Relaxed structures from a DFT study of these cases:
- a Si vacancy with added 3 H near the interface of HfSiO4 on Si(001)
- a Si vacancy near the interface of HfSiO4 on Si(001)

They can include metastable forms and reference structures, such as a clean host or a free molecule. Learned potentials proposed many of the starting structures, and made any amorphous part.

A periodic cell (H7Hf19O88Si122, charge -1), relaxed in r2SCAN:
236
Lattice="10.8885 0 0 0 10.8885 0 -1.2979 0.0441 32.6726" pbc="T T T"
O 9.261 1.43 0.132
O 1.228 3.941 0.051
O 3.609 6.818 0.063
Si 0.269 5.222 0.449
Si 4.842 5.774 0.427
Si 5.644 10.248 0.429
Si 8.121 2.501 0.629
Si 7.452 8.653 0.607
Si 10.365 0.348 0.684
Si 2.302 2.887 0.737
Si 2.565 7.926 0.716
Si 9.348 4.181 1.723
Si 6.498 1.237 1.758
Si 6.474 6.873 1.776
Si 3.861 9.533 1.836
Si 3.865 4.152 1.896
Si 9.207 9.568 1.874
Si 1.063 1.414 2.03
Si 1.122 6.725 2.052
Si 5.211 2.686 3.143
Si 7.91 5.49 3.076
Si 10.578 8.172 3.214
Si 2.488 10.887 3.217
Si 7.873 0.024 3.272
Si 10.602 2.846 3.278
Si 5.146 8.153 3.26
Si 2.525 5.429 3.378
Si 6.587 4.087 4.487
Si 3.826 1.384 4.568
Si 9.247 1.425 4.589
Si 9.212 6.815 4.558
Si 1.103 9.526 4.558
Si 6.517 9.527 4.609
Si 1.1 4.099 4.677
Si 3.848 6.833 4.68
Si 5.164 0.017 5.949
Si 10.636 0.033 5.906
Si 7.902 2.768 5.943
Si 5.243 5.436 5.924
Si 2.464 2.708 5.975
Si 10.597 5.485 5.954
Si 2.45 8.199 5.974
Si 7.882 8.164 5.955
Si 1.094 1.353 7.333
Si 6.544 1.382 7.281
Si 3.847 4.103 7.275
Si 9.26 4.111 7.332
Si 1.083 6.834 7.305
Si 6.554 6.795 7.344
Si 9.272 9.549 7.263
Si 3.808 9.559 7.342
Si 5.198 2.752 8.627
Si 2.471 5.465 8.629
Si -0.265 8.201 8.643
Si 7.908 10.896 8.628
Si 2.447 0.014 8.72
Si -0.265 2.735 8.685
Si 7.913 5.451 8.723
Si 5.176 8.175 8.685
Si 3.848 1.431 9.996
Si 9.235 1.357 10.024
Si 1.132 4.114 10.012
Si 3.797 6.81 10.039
Si 9.293 6.853 10.029
Si 6.565 9.546 10.026
Si 6.529 4.062 10.052
Si 1.069 9.516 10.056
Si 5.213 0.084 11.332
Si 7.869 2.678 11.423
Si 2.515 2.783 11.382
Si 5.156 5.431 11.386
Si -0.218 5.488 11.366
Si 2.433 8.157 11.421
Si 7.935 8.19 11.403
Si -0.311 10.878 11.39
Si 1.129 1.368 12.622
Si 9.312 4.07 12.643
Si 3.804 9.648 12.615
Si 6.632 6.7 12.672
Si 3.844 4.117 12.843
Si 1.095 6.799 12.84
Si 9.227 9.562 12.835
Si 6.515 1.33 12.865
H 4.768 8.958 13.495
H 5.918 7.527 13.668
Si -0.201 2.72 13.928
Si 2.469 0.063 14.003
Si 7.943 5.337 14.023
Si 5.171 2.73 14.241
Si 2.46 5.443 14.239
Si -0.302 8.17 14.172
Si 7.815 10.819 14.284
H 4.335 7.731 14.645
Si 9.326 1.43 15.276
Si 1.044 4.012 15.417
Si 9.075 6.835 15.425
Si 1.189 9.571 15.392
Si 3.71 1.36 15.53
Si 6.631 4.069 15.551
Si 3.795 6.8 15.662
Si 6.492 9.491 15.726
Si -0.108 0.193 16.6
Si -0.505 5.308 16.572
Si 5.679 5.885 16.698
Si 8.376 2.959 16.775
Si 2.032 2.437 16.885
Si 7.313 7.62 16.877
Si 2.755 8.545 16.853
Si 4.967 10.773 16.854
O 9.366 4.203 17.246
O 0.92 1.265 17.388
O 3.85 9.656 17.602
H 10.02 10.321 17.62
O 0.321 6.173 17.679
O 5.301 0.88 18.142
O 8.214 2.055 18.099
H 5.314 5.46 18.074
O 2.031 8.255 18.304
O 2.37 2.992 18.375
O 7.63 7.493 18.507
Hf 0.555 7.176 19.305
Si 4.746 1.025 19.635
O 3.114 0.664 19.673
O 9.892 8.575 19.783
O -0.333 0.467 19.85
Hf 3.165 9.43 19.856
Hf 8.816 1.739 19.95
Hf 1.491 2.109 19.966
O 9.793 5.894 20.02
O -0.149 3.269 20.15
O 4.122 7.749 20.112
O 7.496 0.4 20.312
O 5.059 2.462 20.282
O 4.301 5.063 20.265
O 1.913 6.262 20.326
Hf 8.223 7.299 20.353
O 1.251 9.236 20.374
O 8.292 3.65 20.466
Si -0.249 9.856 20.516
O 5.178 10.554 20.485
Si 9.687 4.397 20.729
Si 3.48 6.385 20.744
Si 4.196 3.639 21.026
O 2.656 3.19 21.101
O 7.57 8.993 21.27
Si 6.599 10.372 21.435
O 7.023 6.233 21.67
O 1.355 0.968 21.909
O 9.309 1.68 22.125
O 3.15 9.775 22.073
O -0.661 9.921 22.078
O 9.934 4.738 22.306
O 3.577 6.58 22.328
O 9.27 7.371 22.373
O 4.856 3.91 22.52
O 5.715 9.249 22.612
Si 2.641 0.307 22.721
O 6.892 0.565 22.662
O 3.809 1.368 22.933
Si 7.987 1.674 23.128
Si 9.634 6.039 23.235
Hf 7.318 8.012 23.191
Hf -0.208 0.415 23.312
Hf 6.522 5.061 23.319
Hf 4.096 8.211 23.31
O 7.274 3.102 23.381
O 5.709 6.97 23.898
O 2.045 8.002 24.028
O 8.225 5.888 24.069
O 1.831 10.912 24.115
Hf 4.581 2.682 24.197
O 0.019 6.178 24.202
O 8.872 1.003 24.364
O 7.817 9.133 24.676
Si 1.318 6.822 24.89
O 5.667 1.291 25.026
O -0.254 10.03 24.961
O 5.611 4.393 25.186
O 2.426 5.675 25.222
O 3.952 9.21 25.168
O 3.015 3.121 25.329
Hf 1.721 9.439 25.715
Hf 8.841 10.324 25.79
Si 2.525 4.393 26.205
O 0.944 7.684 26.212
Si 5.897 1.091 26.588
Si 4.517 9.26 26.689
O 7.435 0.68 26.932
O 1.066 4.27 26.934
O -1.062 1.183 26.957
O 5.645 8.156 27.061
O 5.055 10.718 27.092
Hf 5.707 4.417 27.208
O 1.204 10.63 27.225
O 5.609 2.488 27.312
O 8.978 9.184 27.41
O 3.582 4.613 27.45
O 3.156 9.09 27.534
O 7.628 4.707 27.733
Si 0.204 0.776 27.82
O 1.129 2.014 28.399
O 5.194 6.138 28.646
Si 5.801 7.647 28.618
Hf 8.406 1.093 28.681
Hf 0.6 4.093 28.78
O 9.57 3.205 28.893
Si 8.473 8.892 28.906
Si 8.647 4.597 28.984
O 7.386 7.677 28.993
O 3.539 0.846 29.056
O -0.923 5.61 29.053
O -0.59 0.299 29.187
O 7.84 10.264 29.479
Si 2.311 1.694 29.576
O 5.248 3.801 29.554
O 1.621 5.715 29.638
O 4.911 8.562 29.588
Hf 3.683 5.042 29.693
Hf 3.352 9.774 29.652
O 7.176 2.075 29.788
O -1.084 8.505 29.819
O 2.409 3.307 29.893
O 1.621 8.77 29.923
O 7.723 4.555 30.327
Si 6.55 3.401 30.432
Hf 0.181 7.014 30.392
O 1.58 0.667 30.607
Hf 0.202 10.096 30.736
O 3.987 5.386 31.581
O 3.863 10.265 31.55
O -0.943 6.096 31.715
H 6.584 8.297 31.912
O 6.122 3.193 31.968
O -1.034 10.786 32.04
O 0.41 8.419 32.054
H 1.714 2.23 32.32

A periodic cell (H7Hf19O88Si122, charge -1), relaxed in r2SCAN:
236
Lattice="10.8885 0 0 0 10.8885 0 -1.2979 0.0441 32.6726" pbc="T T T"
O 1.226 3.937 0.047
O 9.258 1.426 0.125
O 3.604 6.812 0.057
Si 0.265 5.217 0.45
Si 4.838 5.77 0.431
Si 5.644 10.244 0.434
Si 8.118 2.496 0.627
Si 7.449 8.646 0.609
Si 10.36 0.344 0.682
Si 2.298 2.882 0.736
Si 2.564 7.921 0.717
Si 9.345 4.175 1.723
Si 6.497 1.233 1.758
Si 6.472 6.866 1.778
Si 3.858 9.527 1.836
Si 3.861 4.145 1.896
Si 9.205 9.563 1.873
Si 1.06 1.408 2.029
Si 1.12 6.72 2.052
Si 5.209 2.681 3.144
Si 7.908 5.482 3.08
Si 10.575 8.167 3.215
Si 2.485 10.881 3.218
Si 7.872 0.018 3.272
Si 10.599 2.839 3.278
Si 5.143 8.146 3.26
Si 2.523 5.423 3.378
Si 6.586 4.078 4.492
Si 3.826 1.376 4.568
Si 9.245 1.418 4.591
Si 9.211 6.807 4.56
Si 1.102 9.517 4.56
Si 6.516 9.52 4.606
Si 1.098 4.092 4.676
Si 3.846 6.825 4.68
Si 5.166 0.009 5.948
Si 10.633 0.024 5.907
Si 7.901 2.758 5.949
Si 5.242 5.431 5.927
Si 2.464 2.702 5.973
Si 10.598 5.478 5.958
Si 2.448 8.189 5.976
Si 7.877 8.156 5.954
Si 1.094 1.347 7.329
Si 6.544 1.368 7.288
Si 3.848 4.093 7.275
Si 9.258 4.106 7.335
Si 1.087 6.824 7.311
Si 6.552 6.789 7.347
Si 3.811 9.549 7.34
Si 9.269 9.537 7.263
Si 5.207 2.751 8.627
Si 2.483 5.458 8.635
Si -0.281 8.181 8.641
Si 7.905 10.876 8.638
Si -0.264 2.728 8.683
Si 7.913 5.447 8.727
Si 5.174 8.168 8.693
Si 2.45 10.896 8.711
Si 9.235 1.349 10.02
Si 3.85 1.429 9.986
Si 1.133 4.109 10.011
Si 9.264 6.861 10.048
Si 1.06 9.506 10.03
Si 6.577 9.516 10.045
Si 6.514 4.081 10.06
Si 3.82 6.786 10.054
Si 5.212 0.074 11.317
Si 7.872 2.688 11.405
Si 2.527 2.783 11.376
Si -0.232 5.48 11.354
Si 5.235 5.494 11.443
Si 2.419 8.144 11.386
Si -0.307 10.865 11.376
Si 7.856 8.107 11.468
Si 1.143 1.353 12.605
Si 9.298 4.079 12.649
Si 3.793 9.626 12.577
Si 6.504 1.347 12.84
Si 3.868 4.135 12.812
Si 1.089 6.793 12.82
Si 9.224 9.525 12.79
Si 6.44 6.876 12.901
H 4.757 8.799 13.33
Si -0.189 2.72 13.902
Si 2.477 0.036 13.989
Si 7.888 5.386 13.957
Si 5.177 2.75 14.232
Si 2.459 5.433 14.21
Si -0.305 8.163 14.157
Si 7.881 10.87 14.216
H 4.283 7.733 14.61
H 5.658 8.982 14.924
Si 9.349 1.455 15.28
Si 1.054 4.002 15.407
Si 9.101 6.789 15.395
Si 1.175 9.568 15.382
Si 3.697 1.371 15.5
Si 6.654 4.09 15.53
Si 3.762 6.804 15.641
Si 6.64 9.616 15.849
Si -0.106 0.193 16.595
Si -0.487 5.292 16.57
Si 5.659 5.9 16.651
Si 8.374 2.975 16.775
Si 2.726 8.542 16.848
Si 2.029 2.432 16.881
Si 7.358 7.554 16.86
Si 4.924 10.828 16.884
O 9.38 4.199 17.265
O 0.92 1.259 17.395
O 3.859 9.653 17.561
H 10.007 10.323 17.609
O 0.336 6.17 17.675
O 8.21 2.044 18.086
H 5.329 5.531 18.054
O 5.3 0.906 18.161
O 2.022 8.287 18.315
O 2.378 2.982 18.372
O 7.656 7.493 18.487
Hf 0.554 7.171 19.301
O 3.115 0.658 19.673
Si 4.743 1.03 19.657
O -0.331 0.459 19.848
O 9.893 8.573 19.78
Hf 8.818 1.734 19.94
Hf 3.156 9.43 19.878
Hf 1.489 2.108 19.962
O 9.793 5.89 20.013
O -0.149 3.265 20.142
O 4.127 7.753 20.099
O 7.498 0.391 20.301
O 5.059 2.464 20.302
O 4.307 5.063 20.266
O 1.921 6.264 20.315
Hf 8.224 7.292 20.351
O 1.248 9.227 20.401
O 8.292 3.644 20.451
Si -0.252 9.852 20.522
O 5.18 10.553 20.486
Si 9.684 4.393 20.72
Si 3.487 6.389 20.735
Si 4.193 3.645 21.035
O 2.652 3.193 21.098
O 7.57 8.987 21.262
Si 6.605 10.369 21.435
O 7.024 6.228 21.663
O 1.357 0.965 21.905
O 9.311 1.681 22.114
O 3.157 9.779 22.073
O -0.673 9.923 22.081
O 9.931 4.733 22.297
O 3.582 6.59 22.319
O 9.272 7.366 22.356
O 4.849 3.917 22.53
O 5.722 9.251 22.611
Si 2.642 0.312 22.724
O 6.897 0.569 22.654
O 3.808 1.375 22.931
Si 7.993 1.677 23.121
Si 9.637 6.037 23.225
Hf 7.324 8.01 23.189
Hf -0.207 0.415 23.314
Hf 6.524 5.058 23.324
Hf 4.104 8.212 23.315
O 7.283 3.107 23.371
O 5.713 6.972 23.897
O 2.054 8.002 24.027
O 8.228 5.896 24.062
O 1.832 10.913 24.115
Hf 4.573 2.686 24.208
O 0.025 6.181 24.184
O 8.876 1.008 24.358
O 7.825 9.138 24.665
Si 1.32 6.823 24.884
O 5.664 1.29 25.022
O -0.253 10.033 24.959
O 5.612 4.391 25.183
O 2.424 5.672 25.218
O 3.958 9.215 25.164
O 3.005 3.12 25.334
Hf 1.727 9.437 25.72
Hf 8.844 10.328 25.792
Si 2.519 4.395 26.209
O 0.939 7.684 26.203
Si 5.897 1.091 26.585
Si 4.518 9.259 26.688
O 7.437 0.686 26.927
O 1.06 4.275 26.936
O -1.061 1.181 26.954
O 5.644 8.151 27.055
O 5.062 10.715 27.091
Hf 5.704 4.418 27.216
O 1.203 10.633 27.22
O 5.599 2.488 27.304
O 3.579 4.617 27.448
O 8.976 9.181 27.404
O 3.152 9.092 27.523
O 7.626 4.703 27.733
Si 0.204 0.777 27.82
O 1.128 2.015 28.398
O 5.192 6.138 28.646
Si 5.801 7.646 28.615
Hf 8.406 1.093 28.682
Hf 0.597 4.093 28.784
O 9.568 3.201 28.894
Si 8.474 8.89 28.903
Si 8.645 4.594 28.985
O 7.386 7.675 28.987
O 3.539 0.847 29.052
O -0.926 5.606 29.052
O -0.589 0.297 29.185
O 5.247 3.802 29.546
O 7.839 10.262 29.472
Si 2.312 1.694 29.575
O 1.619 5.714 29.639
O 4.911 8.566 29.579
Hf 3.679 5.044 29.699
Hf 3.353 9.779 29.66
O 7.169 2.074 29.779
O -1.083 8.504 29.815
O 2.408 3.307 29.892
O 1.624 8.772 29.922
O 7.72 4.551 30.327
Si 6.546 3.398 30.43
Hf 0.18 7.013 30.399
O 1.581 0.665 30.604
Hf 0.202 10.095 30.738
O 3.985 5.382 31.583
O 3.864 10.264 31.551
O -0.946 6.091 31.714
H 6.578 8.292 31.911
O 6.117 3.187 31.963
O -1.04 10.784 32.035
O 0.408 8.417 32.052
H 1.708 2.227 32.317

A periodic cell (H7Hf19O88Si122, charge -1), relaxed in r2SCAN:
236
Lattice="10.8885 0 0 0 10.8885 0 -1.2979 0.0441 32.6726" pbc="T T T"
O 1.21 3.945 0.041
O 3.589 6.821 0.047
O 9.245 1.434 0.119
Si 0.251 5.226 0.443
Si 4.823 5.779 0.423
Si 5.629 10.252 0.427
Si 8.104 2.505 0.62
Si 7.435 8.656 0.603
Si 10.348 0.353 0.674
Si 2.283 2.891 0.73
Si 2.549 7.93 0.709
Si 9.33 4.185 1.716
Si 6.483 1.242 1.752
Si 6.455 6.877 1.772
Si 3.842 9.538 1.83
Si 3.846 4.155 1.889
Si 9.192 9.573 1.865
Si 1.045 1.417 2.024
Si 1.105 6.73 2.045
Si 5.193 2.689 3.137
Si 7.891 5.493 3.071
Si 10.561 8.177 3.208
Si 2.469 10.891 3.213
Si 7.858 0.028 3.265
Si 10.583 2.849 3.271
Si 5.125 8.157 3.254
Si 2.508 5.432 3.372
Si 6.568 4.089 4.483
Si 3.809 1.387 4.564
Si 9.23 1.427 4.585
Si 9.194 6.819 4.551
Si 1.085 9.528 4.556
Si 6.498 9.532 4.599
Si 1.083 4.101 4.67
Si 3.829 6.836 4.675
Si 5.147 0.019 5.945
Si 10.617 0.035 5.905
Si 7.883 2.769 5.94
Si 5.223 5.438 5.92
Si 10.581 5.489 5.947
Si 7.861 8.169 5.945
Si 2.447 2.712 5.971
Si 2.433 8.201 5.972
Si 1.083 1.352 7.329
Si 6.525 1.385 7.281
Si 3.831 4.105 7.275
Si 9.245 4.113 7.323
Si 1.064 6.836 7.302
Si 6.535 6.8 7.336
Si 3.794 9.56 7.34
Si 9.247 9.55 7.257
Si 5.173 2.744 8.632
Si 2.46 5.473 8.627
Si -0.285 8.208 8.634
Si 7.882 10.893 8.63
Si 2.436 0.016 8.719
Si -0.279 2.737 8.675
Si 7.896 5.456 8.711
Si 5.162 8.174 8.687
Si 3.85 1.404 10.015
Si 9.22 1.359 10.012
Si 1.12 4.114 10.003
Si 6.51 4.07 10.038
Si 3.768 6.83 10.046
Si 9.273 6.857 10.02
Si 1.065 9.504 10.047
Si 6.531 9.558 10.037
Si -0.228 5.496 11.348
Si 7.848 2.679 11.402
Si 2.503 2.772 11.366
Si 5.139 5.442 11.375
Si 2.467 8.225 11.444
Si 7.908 8.191 11.396
Si -0.307 10.884 11.365
Si 5.128 10.886 11.393
Si 1.153 1.333 12.621
Si 9.312 4.06 12.618
Si 6.619 6.696 12.676
Si 6.476 1.326 12.82
Si 3.832 4.113 12.823
Si 1.101 6.818 12.794
Si 3.986 9.411 12.791
Si 9.24 9.552 12.802
H 5.877 7.471 13.689
Si -0.182 2.714 13.896
Si 2.532 10.858 13.914
Si 7.945 5.322 14.005
Si 5.16 2.728 14.224
Si 2.444 5.45 14.202
Si -0.29 8.171 14.151
Si 7.868 10.884 14.212
H 4.167 7.834 14.505
H 5.64 9.03 14.858
Si 9.341 1.465 15.273
Si 1.046 4.011 15.402
Si 9.106 6.814 15.397
Si 1.186 9.595 15.363
Si 3.665 1.346 15.47
Si 6.616 4.076 15.538
Si 3.767 6.846 15.589
Si 6.621 9.616 15.83
Si -0.108 0.201 16.583
Si -0.495 5.296 16.569
Si 5.641 5.92 16.631
Si 8.361 2.977 16.772
Si 2.719 8.547 16.828
Si 2.027 2.432 16.867
Si 7.348 7.563 16.86
Si 4.906 10.833 16.866
O 9.36 4.209 17.253
O 0.909 1.271 17.394
O 3.849 9.658 17.556
H 10.003 10.327 17.594
O 0.326 6.169 17.674
H 5.287 5.558 18.029
O 5.297 0.905 18.143
O 8.2 2.047 18.081
O 2.03 8.269 18.299
O 2.383 2.983 18.356
O 7.648 7.494 18.484
Hf 0.555 7.176 19.296
Si 4.741 1.031 19.641
O 3.113 0.66 19.659
O -0.338 0.461 19.835
O 9.889 8.574 19.771
Hf 8.815 1.736 19.934
Hf 1.487 2.108 19.942
Hf 3.157 9.429 19.858
O 9.791 5.893 20.008
O -0.15 3.268 20.131
O 4.126 7.753 20.095
O 7.496 0.392 20.292
O 5.058 2.464 20.286
O 4.304 5.064 20.254
O 1.917 6.267 20.314
Hf 8.223 7.293 20.349
O 8.291 3.647 20.442
O 1.246 9.232 20.374
Si -0.255 9.854 20.508
O 5.178 10.554 20.472
Si 9.684 4.394 20.712
Si 3.485 6.389 20.73
Si 4.19 3.644 21.021
O 2.65 3.191 21.081
O 7.567 8.99 21.256
Si 6.6 10.372 21.425
O 7.019 6.231 21.655
O 1.351 0.966 21.89
O 9.306 1.682 22.104
O 3.151 9.779 22.058
O -0.671 9.922 22.068
O 9.927 4.734 22.291
O 3.582 6.587 22.314
O 9.267 7.367 22.35
O 4.845 3.915 22.516
O 6.891 0.574 22.643
O 5.716 9.255 22.601
Si 2.636 0.312 22.707
O 3.802 1.375 22.919
Si 7.988 1.681 23.111
Si 9.631 6.037 23.218
Hf 7.317 8.013 23.182
Hf -0.211 0.416 23.301
Hf 6.517 5.059 23.316
Hf 4.097 8.215 23.304
O 7.284 3.114 23.359
O 5.708 6.976 23.89
O 2.046 8.005 24.014
O 8.222 5.897 24.054
O 1.826 10.914 24.1
Hf 4.559 2.69 24.196
O 0.018 6.182 24.179
O 8.871 1.011 24.347
O 7.818 9.143 24.657
Si 1.314 6.827 24.875
O -0.259 10.036 24.948
O 5.659 1.302 25.01
O 5.602 4.394 25.172
O 2.418 5.677 25.209
O 3.949 9.217 25.154
O 2.993 3.123 25.324
Hf 1.719 9.442 25.709
Hf 8.838 10.332 25.782
Si 2.51 4.4 26.2
O 0.934 7.689 26.194
Si 5.891 1.098 26.573
Si 4.509 9.266 26.679
O 7.428 0.69 26.916
O -1.069 1.187 26.944
O 1.051 4.282 26.927
O 5.637 8.161 27.048
O 5.049 10.725 27.075
Hf 5.695 4.424 27.206
O 1.195 10.639 27.208
O 5.595 2.494 27.296
O 3.57 4.62 27.439
O 8.968 9.185 27.395
O 3.143 9.099 27.515
O 7.616 4.712 27.724
Si 0.196 0.783 27.81
O 1.119 2.022 28.388
O 5.181 6.146 28.637
Si 5.791 7.654 28.607
Hf 8.397 1.1 28.671
Hf 0.588 4.1 28.775
O 9.558 3.208 28.883
Si 8.465 8.896 28.893
O 3.53 0.853 29.043
Si 8.635 4.601 28.976
O -0.935 5.613 29.044
O 7.377 7.681 28.979
O -0.599 0.304 29.174
O 5.238 3.81 29.536
O 7.83 10.269 29.461
Si 2.303 1.701 29.565
O 1.609 5.721 29.63
O 4.901 8.573 29.572
Hf 3.67 5.05 29.691
Hf 3.342 9.785 29.653
O 7.16 2.08 29.771
O -1.093 8.511 29.807
O 2.399 3.313 29.883
O 1.613 8.778 29.915
O 7.711 4.558 30.318
Si 6.537 3.404 30.421
Hf 0.17 7.021 30.392
O 1.573 0.67 30.594
Hf 0.19 10.102 30.73
O 3.852 10.271 31.544
O 3.973 5.391 31.575
O -0.957 6.1 31.706
H 6.563 8.301 31.905
O 6.105 3.194 31.954
O 0.394 8.426 32.045
O -1.05 10.797 32.026
H 1.693 2.235 32.311

A periodic cell (H7Hf19O88Si122, net moment 1 μB), relaxed in r2SCAN:
236
Lattice="10.8885 0 0 0 10.8885 0 -1.2979 0.0441 32.6726" pbc="T T T"
O 1.213 3.943 0.048
O 9.248 1.433 0.128
O 3.597 6.819 0.061
Si 0.256 5.227 0.443
Si 4.831 5.777 0.427
Si 5.635 10.252 0.431
Si 8.107 2.505 0.623
Si 7.44 8.655 0.605
Si 10.353 0.353 0.677
Si 2.287 2.889 0.731
Si 2.555 7.929 0.714
Si 9.334 4.186 1.716
Si 6.486 1.242 1.754
Si 6.46 6.878 1.775
Si 3.848 9.537 1.833
Si 3.85 4.154 1.891
Si 9.195 9.572 1.867
Si 1.048 1.418 2.027
Si 1.109 6.729 2.048
Si 5.196 2.689 3.137
Si 7.895 5.493 3.071
Si 10.564 8.176 3.208
Si 2.473 10.889 3.211
Si 7.861 0.028 3.265
Si 10.586 2.85 3.27
Si 5.13 8.156 3.256
Si 2.51 5.431 3.372
Si 6.571 4.091 4.481
Si 9.197 6.819 4.55
Si 3.812 1.386 4.56
Si 9.232 1.43 4.582
Si 1.088 9.529 4.551
Si 6.503 9.532 4.599
Si 1.083 4.102 4.668
Si 3.831 6.836 4.673
Si 5.151 0.021 5.939
Si 10.62 0.037 5.897
Si 7.886 2.773 5.937
Si 5.226 5.439 5.917
Si 10.58 5.488 5.945
Si 7.864 8.169 5.944
Si 2.447 2.71 5.963
Si 2.432 8.2 5.967
Si 1.078 1.358 7.322
Si 6.529 1.386 7.274
Si 3.829 4.104 7.264
Si 9.243 4.117 7.325
Si 1.064 6.834 7.297
Si 6.537 6.8 7.333
Si 3.794 9.562 7.328
Si 9.254 9.554 7.25
Si 7.896 0.014 8.62
Si 5.182 2.757 8.616
Si 2.45 5.461 8.617
Si -0.294 8.201 8.628
Si 2.434 0.018 8.702
Si -0.281 2.74 8.675
Si 7.894 5.46 8.716
Si 5.159 8.178 8.674
Si 3.83 1.436 9.981
Si 9.222 1.367 10.017
Si 1.11 4.116 10.008
Si 6.509 4.075 10.043
Si 3.776 6.809 10.018
Si 9.263 6.861 10.03
Si 1.045 9.52 10.023
Si 6.55 9.554 10.011
Si 5.198 0.089 11.313
Si 7.853 2.695 11.411
Si 2.503 2.782 11.371
Si 5.133 5.448 11.385
Si -0.245 5.493 11.36
Si 2.394 8.151 11.379
Si 7.893 8.199 11.413
Si -0.314 10.883 11.37
Si 1.138 1.35 12.615
Si 9.279 4.09 12.647
Si 3.799 9.608 12.558
Si 6.583 6.723 12.672
Si 6.495 1.347 12.845
Si 3.832 4.114 12.831
Si 1.083 6.793 12.825
Si 9.239 9.553 12.808
H 4.776 8.755 13.279
Si -0.199 2.727 13.912
Si 7.892 5.372 14.04
Si 2.486 10.905 13.998
Si 5.167 2.744 14.238
Si 2.444 5.429 14.225
Si -0.305 8.164 14.16
Si 7.879 10.881 14.226
H 4.369 7.631 14.584
H 5.734 8.925 14.896
Si 9.348 1.457 15.287
Si 1.045 3.997 15.423
Si 9.107 6.811 15.427
Si 1.177 9.556 15.388
Si 3.695 1.366 15.505
Si 6.624 4.068 15.574
Si 3.779 6.779 15.646
Si 6.658 9.603 15.852
Si -0.11 0.181 16.594
Si -0.487 5.292 16.591
Si 5.656 5.884 16.706
Si 8.377 2.963 16.796
Si 2.74 8.537 16.849
Si 2.026 2.421 16.892
Si 7.36 7.551 16.902
Si 4.928 10.818 16.877
O 9.365 4.205 17.268
O 0.92 1.245 17.377
O 3.87 9.645 17.534
H 9.997 10.312 17.604
O 0.339 6.177 17.676
O 8.217 2.026 18.094
H 5.319 5.522 18.105
O 5.323 0.88 18.154
O 2.047 8.261 18.308
O 2.377 2.968 18.376
O 7.66 7.49 18.514
Hf 0.57 7.168 19.319
O 3.132 0.647 19.66
Si 4.76 1.016 19.654
O -0.319 0.447 19.847
O 9.903 8.565 19.785
Hf 3.175 9.423 19.918
Hf 8.831 1.718 19.96
Hf 1.507 2.103 19.995
O 9.813 5.883 20.022
O 4.146 7.742 20.089
O -0.128 3.26 20.155
O 7.505 0.381 20.308
O 5.076 2.454 20.288
O 4.329 5.053 20.266
O 1.942 6.255 20.316
O 8.311 3.635 20.446
Hf 8.239 7.281 20.386
O 1.258 9.207 20.391
Si -0.242 9.842 20.528
O 5.191 10.542 20.491
Si 9.7 4.385 20.731
Si 3.51 6.38 20.738
Si 4.221 3.635 21.039
O 2.678 3.189 21.107
O 7.586 8.982 21.281
Si 6.615 10.361 21.451
O 7.037 6.219 21.674
O 1.373 0.955 21.903
O 9.322 1.668 22.112
O 3.164 9.769 22.075
O -0.653 9.913 22.086
O 9.935 4.725 22.308
O 3.604 6.586 22.318
O 9.286 7.358 22.364
O 4.874 3.902 22.532
O 5.729 9.245 22.62
Si 2.655 0.304 22.732
O 6.906 0.57 22.66
O 3.822 1.365 22.929
Si 8.009 1.673 23.127
Si 9.649 6.03 23.238
Hf 7.335 8.004 23.21
Hf -0.194 0.403 23.327
Hf 6.54 5.042 23.346
Hf 4.121 8.197 23.337
O 7.319 3.111 23.374
O 5.724 6.967 23.915
O 2.07 7.997 24.032
O 8.24 5.9 24.075
O 1.842 10.909 24.119
Hf 4.564 2.684 24.218
O 0.039 6.176 24.191
O 8.894 1.003 24.359
O 7.829 9.146 24.672
Si 1.334 6.819 24.891
O 5.666 1.296 25.025
O -0.244 10.025 24.965
O 5.613 4.383 25.183
O 2.438 5.667 25.219
O 3.967 9.219 25.171
O 2.997 3.112 25.341
Hf 1.737 9.432 25.734
Hf 8.853 10.328 25.804
Si 2.518 4.392 26.215
O 0.953 7.678 26.21
Si 5.903 1.094 26.588
Si 4.527 9.264 26.695
O 7.443 0.689 26.925
O 1.057 4.283 26.936
O -1.057 1.181 26.953
O 5.649 8.156 27.063
O 5.066 10.721 27.097
Hf 5.705 4.42 27.225
O 1.202 10.628 27.229
O 5.608 2.491 27.309
O 8.975 9.176 27.408
O 3.578 4.613 27.453
O 3.156 9.096 27.525
O 7.624 4.712 27.738
Si 0.206 0.78 27.822
O 1.131 2.02 28.394
O 5.187 6.143 28.649
Si 5.799 7.65 28.623
Hf 8.406 1.102 28.684
Hf 0.596 4.097 28.784
O 9.566 3.208 28.894
Si 8.47 8.894 28.908
Si 8.644 4.601 28.989
O 7.383 7.679 29
O 3.541 0.851 29.052
O -0.925 5.613 29.056
O -0.591 0.308 29.187
O 5.248 3.809 29.542
O 7.838 10.27 29.471
Si 2.314 1.699 29.573
O 1.618 5.719 29.639
O 4.906 8.57 29.585
Hf 3.675 5.048 29.698
Hf 3.348 9.783 29.658
O 7.169 2.079 29.786
O -1.086 8.512 29.819
O 2.407 3.311 29.894
O 1.618 8.774 29.923
O 7.72 4.557 30.331
Si 6.545 3.405 30.429
Hf 0.178 7.02 30.393
O 1.583 0.667 30.601
Hf 0.198 10.101 30.736
O 3.982 5.387 31.585
O 3.857 10.271 31.553
O -0.952 6.103 31.713
H 6.569 8.298 31.909
O 6.107 3.196 31.962
O -1.041 10.795 32.036
O 0.402 8.426 32.054
H 1.696 2.229 32.315
